When Mg2GaAlO5 (space group Cc, No. 9) is calculated with r2SCAN, the calculated energy band gap is 3.41 eV.
When InIr3S6 (space group Pc) (no spin) is calculated with r2SCAN+rVV10, the calculated energy band gap is 0.89 eV.